* β-Si₃N₄(0001) surface terminated with 6.0 OH nm⁻² and 6.0 NH nm⁻², reaction O-H* + Ru(tmm)(CO)3 → O-Ru(CO)3(tmm·H)* (Ru(tmm)(CO)3 = tricarbonyl(trimethylenemethane)ruthenium) at a full inhibitor layer of (dimethylamino)trimethylsilane (bound by SiMe3(NMe2) + H* → SiC3H9* + C2H7N; 2.0 per nm²), less one molecule per cell,, 1.50 nm² surface unit cell, gas-phase pressure of 10 Pa: transition-state theory on HSE06-D3(BJ)//r²SCAN+rVV10 (remark: not checked against measurements; the slab has a lower form; with estimated vibrations) Arrhenius activation energy at 250 °C, relative to the adsorbed state 1.38 eV, common logarithm of the forward reaction rate coefficient (per second, from the adsorbed state) at 250 °C -0.7, log10(k_rev/s⁻¹) at 250 °C 1.6, log10 of the site-normalized forward reaction rate in s⁻¹ at 250 °C, treating the reaction as irreversible -8.2
* gas-phase reaction SF6 → SF5 + F: PBE0-D3(BJ) (remark: not checked against measurements) BDE_298 407.3 kJ mol⁻¹, entropy change of the reaction at 298 K and 1 bar 175 J/(mol K)
* an isolated pair of neutral Ba and Os atoms, lowest electronic state found, relative to the separate atoms: scalar-relativistic CCSD(T) (remark: not checked against measurements; lacks spin-orbit coupling, which matters here) interaction energy ΔE_int at 1.2 Å 130.5 eV, interaction energy ΔE_int at 1.3 Å 81.68 eV, interaction energy ΔE_int at 1.4 Å 50.65 eV, interaction energy ΔE_int at 1.5 Å 30.76 eV, interaction energy ΔE_int at 1.6 Å 18.01 eV, interaction energy ΔE_int at 1.8 Å 4.893 eV
* dissociation of adsorbed AlHCl₂ into adsorbed AlHCl and Cl on Rh(111): harmonic transition-state theory on r²SCAN+rVV10//rev-vdW-DF2 (remark: the same calculation in rev-vdW-DF2 missed its lab check on barriers; the slab's lower magnetic state isn't used) 200 °C forward rate constant, log10(k/s⁻¹) 10.8, 300 °C forward rate constant, log10(k/s⁻¹) 11.1, 400 °C forward rate constant, log10(k/s⁻¹) 11.3, log10 of the reactive sticking probability at 300 °C 0.0
* boron replacing one host atom in the outermost plane of the ruthenium (101̄0) surface: rev-vdW-DF2 (remark: this method missed its lab check on pure metals) substitutional incorporation energy (B source: gaseous BH₃ minus 3/2 H₂, Ru sink: crystalline Ru) -1.29 eV, impurity segregation energy, E(this site) − E(same site type 4.6 Å deep) -2.22 eV
* a single Ge adatom on monolayer MoS2: rev-vdW-DF2 (remark: not checked against measurements; functionals disagree on its spin) energy change on adsorbing an isolated atom on the surface (negative if bound) -1.347 eV
* vitreous MgAl₂O₄, reaction Mg-O + H2O → Mg-OH + H-O of one molecule with one Mg-O bond, one reaction site selected for a low transition state, bond length 1.97 Å, 5 O on the attacked Mg, 1 Al and 2 Mg on the leaving O, angles to that bond at O of 94° and 137°: r²SCAN+rVV10 (remark: a learned potential made the glass) theoretical Eg(Γ) before the molecule arrives 3.99 eV
* the reaction AlH(CH3)I* → AlHI* + CH3* on Al-terminated Al3Ti(110): optB88-vdW//rev-vdW-DF2 (remark: the same calculation in rev-vdW-DF2 missed its lab check; the top lies below the separated reactants or products) transition-state energy relative to the adsorbed reactant 0.40 eV, apparent activation energy relative to the gas-phase reactant -1.49 eV
* amorphous Ta2O5 with 4.7 OH per nm², reaction O-H* + Ru(EtCp)(NC4H4) → O-Ru(EtCp)* + pyrrole (Ru(EtCp)(NC4H4) = (ethylcyclopentadienyl)(pyrrolyl)ruthenium), 1.27 nm² cell: r²SCAN+rVV10 (remark: this method missed its lab check on barriers; a lower path may exist; one patch of a glass that a learned potential made; the slab has a lower form) barrier height measured from the adsorbed state 1.23 eV, ETS relative to the separated reactants -0.72 eV
* polar Pca2₁ ZrO₂ with cation-site Nb and anion-site N fractions of 12.5% and 6.25% respectively, no applied stress, Zr₂₈Nb₄O₆₀N₄ quasirandom supercell (one configuration), homogeneous reversal via polar-spacer layer interchange: r²SCAN+rVV10 mean displacement of the anion sublattice relative to the cation sublattice 0.578 Å, effective charge per anion over the polarization reversal path -2.04 e
* gas-phase reaction SiH2Me2 → SiHMe2 + H: a collision-limit estimate on PBE0-D3(BJ) (remark: not checked against measurements) log10 of an upper bound on the high-pressure rate constant in s⁻¹ at 200 °C -23.8, log10 of an upper bound on the high-pressure rate constant in s⁻¹ at 300 °C -16.6, log10 of an upper bound on the high-pressure rate constant in s⁻¹ at 400 °C -11.6
* amorphous phase of In-Ga-Zn-O with 3:1:2 cation stoichiometry, In atom (bonded to 4 O at 1.99 to 2.05 Å), defect-free, melt-quenched sample 5: HSE06 on r²SCAN geometries (remark: such values missed their lab check, which had only other elements; a learned potential made the glass) ¹¹⁵In quadrupole coupling C_Q (eQV_zz/h) 152 MHz